Computed values

formula, space group, theory, result
Ce2H2I3Cl, "P3m1, no. 156", r²SCAN+rVV10, largest local spin moment inside an integration sphere 0.94 Bohr magnetons
MgCo2Si, "P4/mmm, no. 123", DFT-r2SCAN, largest local spin moment inside an integration sphere 0.65 Bohr magnetons
Ti5Pd4Pt, P4/mmm, DFT-r2SCAN, largest local spin moment inside an integration sphere 0.65 Bohr magnetons
LiPdInF6, P42nm, DFT-r2SCAN, largest local spin moment inside an integration sphere 1.43 Bohr magnetons; energy of the most stable non-altermagnetic spin configuration with respect to the most stable altermagnetic one -5.2 meV per magnetic atom
CoPdPtAu, P4mm, DFT-r2SCAN, largest local spin moment inside an integration sphere 2.32 Bohr magnetons
NaEu3(SO4)4, "Pm, no. 6", DFT-r2SCAN, largest local spin moment inside an integration sphere 6.51 Bohr magnetons
HfCrGa5, P4/mmm, DFT-r2SCAN, largest local spin moment inside an integration sphere 2.62 Bohr magnetons
NiGa2Se4, P-3m1, r²SCAN+rVV10, largest local spin moment inside an integration sphere 1.32 Bohr magnetons